| Formula | Case | Method | Remark | (+2/0) charge transition level above the VBM of 4H-SiC [eV] |
|---|---|---|---|---|
| ordinary C–C bond carrying an added S atom near the interface of SiO₂ on the polar surfaces of 4H-SiC (model 4) | d = 1.1 Å into 4H-SiC, interface 1: SiO₂/Si-face 4H-SiC(0001) | HISS | one site in one model; the defect moves or rebonds away from this site; the same calculation in HSE06 missed its lab check | 0.42 |